First-principles data

When HfNiSi$_2$O$_7$ (space group C2, #5) is calculated with r2SCAN+U, the mean atomic volume is 11.3 Å^3/atom.
Measurements on SnCu3 (orthorhombic Cu3Ti type, Pmmn) find a density of 8.9 g/cm³. We ran r2SCAN on γ-SnCu$_3$ and found that its theoretical density is 9.13 g/cm3, its energy relative to the most stable decomposition products is 89 meV per atom, its cohesive energy per atom is 3.65 eV per atom and its DOS at the Fermi level is 0.20 per eV per atom.
When the (103) surface of Ba3Ag4Ga4 (space group Immm) is calculated with r2SCAN, the E$_{surf}$ is 0.64 J m-2.
When SnHgSe$_3$ (310) (space group C222, #21) is calculated with r2SCAN+rVV10, the E$_{surf}$ is 0.45 J m-2.
We ran Boltzmann equation in r2SCAN+rVV10 on CdBe4Te5 (space group P-4m2) (temperature: 300) and found that its direction-averaged lattice contribution to the thermal conductivity at 300 K from Boltzmann transport theory at the r2SCAN level is 10.78 W/m-K, its minimum over directions of the lattice thermal conductivity (LTC) at 300 K using r²SCAN with a dispersion correction is 4.02 W/m-K, its ratio of the largest to the smallest principal lattice thermal conductivity at 300 K in r2SCAN with van der Waals interactions is 3.5, its average frequency-normalised phonon broadening at 300 K from r2SCAN including dispersion interactions is 0.6 % and its fraction of the phonon thermal conductivity carried by interband tunneling at 300 K (r2SCAN BTE) is 1.38 %.
We ran r2SCAN on TiOsSi6 (space group R-3) and found that its theoretical density is 5.18 g/cm3 and its cohesive energy per atom is 5.13 eV per atom.
We ran r2SCAN on Nb$_4$ScC$_4$N (space group P3m1, #156) and found that its relative spread of the superconducting gap over the Fermi surface (r2SCAN, with any SOC correction) is 30 %, its intrinsic London penetration depth from r²SCAN, with any correction for spin-orbit coupling is 93 nm, its r2SCAN superconducting coherence length in the clean limit, including any spin-orbit correction is 13 nm, its r2SCAN λ⟨ω²⟩ with spin-orbit correction where applied is 1449 meV² and its logarithmic moment ω$_{log}$ of the Eliashberg spectral function at the r2SCAN level, after any spin-orbit correction is 28.1 meV.
When ordered Ge$_{0.8}$Si$_{0.2}$Te (space group R3m, #160) is calculated with HSE06, the calculated direct gap E$_g$^dir is 0.84 eV.
When Ta$_2$HfMg$_3$Nd$_2$La$_2$Ba$_2$O$_{18}$ (space group P$\bar{1}$, #2) is calculated with r2SCAN (remark: 4f moments left out), the net spin moment is 0.00 μB/atom.
When Bi$_4$Ba$_3$ (space group P2$_1$3, #198) (temperature: 300, bands: hse06, carriers: holes, doping: 19) is calculated with AMSET without the carriers' screening of phonons (r2SCAN's bands fitted to HSE06's, with spin-orbit coupling), the AMSET thermopower at 300 K for 10¹⁹ cm⁻³ hole doping is 281 uV/K, the maximum p-type power factor at 300 K from AMSET is 8.9 μW/(cm K²), the (S²σ)_max for hole doping along the highest-PF axis (AMSET, T = 300 K) is 8.9 μW/(cm K²), the ratio of the maximum p-type power factor along the best axis to the worst-axis power factor at the same carrier concentration (AMSET, 300 K) is 1.0 and the figure of merit zT at 300 K and optimal hole doping, using an assumed value of κ$_l$ is 0.22.
When TiZnAgCsS$_4$ (space group P2, #3) is calculated with HSEsol, the E$_f$ is -1.13 eV per atom.
We ran r2SCAN on BiY$_4$NaTe$_4$ (space group R$\bar{3}$m, #166) and found that its E$_f$ is -1.48 eV per atom.
When SbBO$_4$ (space group I4$_1$/amd, #141) is calculated with r2SCAN, the theoretical density is 6.06 g/cm3, the energy relative to the most stable decomposition products is 91 meV per atom and the cohesive energy per atom is 5.14 eV per atom.
When AlGaZn (space group P3m1, #156) is calculated with PBEsol, the E$_f$ is 0.03 eV per atom.
When CaB2C2 (space group I4/mcm) (temperature: 300, grain: 50) is calculated with Boltzmann equation in PET-MAD, on a structure that the potential relaxed and DFT didn't, the MLIP-BTE ⟨κ$_{lat}$⟩ at 300 K is 30.20 W/m-K, the lattice thermal conductivity (LTC) along the highest-LTC direction, MLFF-based BTE, 300 K is 37.57 W/m-K, the LTC in the most thermally resistive direction at 300 K from the phonon Boltzmann equation with MLIP force constants is 15.45 W/m-K, the ratio of κ$_L$ along the most conductive direction to that along the least conductive at 300 K (Boltzmann transport, ML interatomic potential) is 2.43, the average lattice thermal conductivity without isotope scattering at 300 K from the Boltzmann transport equation with a machine-learned interatomic potential is 34.06 W/m-K and the average fractional linewidth Γ/ω at T = 300 K from the phonon BTE with an ML potential is 0.61 %.
When GeTe$_3$ (space group P4/mmm, #123) is calculated with r2SCAN+rVV10, from the Fermi surface, the directionally averaged Drude plasma energy is 8.02 eV.
When Rh$_3$CrO$_6$ (space group Pc, #7) is calculated with r2SCAN, the cutoff MFP giving half of the total lattice thermal conductivity at 300 K by the BTE with the r2SCAN meta-GGA is 129.6 nm and the fractional four-phonon contribution to the inverse lifetime of heat-carrying phonons at 300 K from Boltzmann transport theory at the r2SCAN level is 1.0 %.
We ran r2SCAN on FeCo7 (space group P-6m2) and found that its mean atomic volume is 10.8 Å^3/atom.
We ran r2SCAN on Zr$_3$Nd$_2$O$_9$ (space group P$\bar{1}$, #2) and found that its electronic dielectric constant is 4.61, its lowest optical phonon frequency ω$_{opt}$(Γ) is 79 cm⁻¹, its highest Γ-point phonon frequency including LO–TO splitting is 752 cm⁻¹ and its average polar-mode frequency ⟨ω⟩ is 194 cm⁻¹.
We ran r2SCAN+rVV10 on Be$_4$MgTe$_4$S (space group P3m1, #156) and found that its net spin moment is 0.00 μB/atom.
We ran r2SCAN on ordered Na$_{0.5}$Li$_{0.5}$BC (space group P6$_3$/mmc, #194) and found that its mean atomic volume is 8.5 Å^3/atom.
We ran r2SCAN+rVV10 on Hf$_2$KSbS$_6$ (space group P$\bar{3}$1m, #162) and found that its bulk elastic modulus is 29 GPa.
We ran r2SCAN on Ag$_4$NiMgSr$_6$ (space group Amm2, #38) and found that its theoretical density is 4.52 g/cm3, its energy relative to the most stable decomposition products is 63 meV per atom, its cohesive energy per atom is 2.54 eV per atom and its DOS at the Fermi level is 0.63 per eV per atom.
We ran HSE06 on Be$_2$PN$_3$ (space group Imm2, #44) and found that its calculated direct gap E$_g$^dir is 4.08 eV, its theoretical density is 3.27 g/cm3 and its energy relative to the most stable decomposition products is 18 meV per atom.